DFT results

Calculations on gaseous Mg(SiMe3)Cl with PBE0-D3(BJ) yield a Mg-Si bond distance, center to ligand of 2.585 Å, a Mg-Cl bond distance, center to ligand of 2.201 Å, an intrinsic atomic orbital charge on the central Mg of 1.26 e and a QTAIM charge on the central Mg of 1.46 e.